At the r²SCAN+D3(BJ) level, bromine replacing selenium (site 3 of 4) in In3GaSe4 in No. 160 (1/16 substitution) shows a substitutional energy of 0.8 eV. According to MACE-MPA-0 (machine-learned potential), silicon replacing arsenic (site 4 of 7) in Ga4Al3As7 in No. 44 (1/14 substitution) has a substitutional energy of 1.1 eV.